{"formula": "GaN(101̄0) whose top Ga and N atoms carry one NH₂ and one H respectively, after adsorbing 1.0 HF per nm²", "case": "cell area 0.99 nm²", "xc": "r2SCAN+rVV10", "remark": "from a provisional projection", "ICOHP(F-Ga), mean for added F bonded to 1 Ga [eV]": -6.39, "avg. F-Ga bond order from ICOBI, added F on 1 Ga": 0.57}